Computed values

- 4H-SiC, niobium at the silicon position, 4H polytype, quasi-cubic (k) Si site, charge -1, 2 unpaired electrons: HSE (remark: rough, as its electronic state depends on the k-points) Nb–C distance to the 3 nearest C neighbors 2.06 Å, force constant k of the Nb–C stretch (3 nearest C atoms) 14.0 eV/Å², Nb–C distance (4th nearest C atom) 2.22 Å, bond-stretching force constant k between Nb and its 4th closest C atom 7.5 eV/Å²